DFT results

- Ru–CH3C(CH)CHC(CH2)CH3 bond cleavage in adsorbed Ru(CH3C(CH)CHC(CH2)CH3) on Ru(10-15), with both fragments staying adsorbed: r2SCAN+rVV10//rev-vdW-DF2 (remark: this method puts whole depositions too far uphill) energy change of the surface reaction, each species adsorbed on its own 0.61 eV
- tantalum monocarbide in Fm-3m, cubic, bound B–vacancy pair, with the vacancy on the Ta site,: RPBE on rescaled r2SCAN geometries (remark: not checked against measurements) common logarithm of the vacancy content per matrix atom that puts half of the B in B–vacancy complexes at 100 °C -42.2, common logarithm of the vacancy content per matrix atom that puts half of the B in B–vacancy complexes at 400 °C -23.6, common logarithm of the vacancy content per matrix atom that puts half of the B in B–vacancy complexes at 800 °C -15.0
- the reaction N2H4* → NH2NH* + H* on Rh(111) precovered with 2.0 CH2CHCH2 per nm², 1.01 nm² cell: harmonic transition-state theory on RPBE//rev-vdW-DF2 (remark: any barrier to entering the layer is left out) log10 of the reactive sticking coefficient at 300 °C, neglecting site blocking by the layer -7.9
- single Cl atom adsorbed on the bcc Mo(100) surface in each periodic cell, in-plane cell area 159 Å²: r2SCAN (remark: not checked against measurements; the bare face reconstructs in this cell) share of surface-reflected electrons that conserve k∥ 0.77, electron interband reflection coefficient 0.39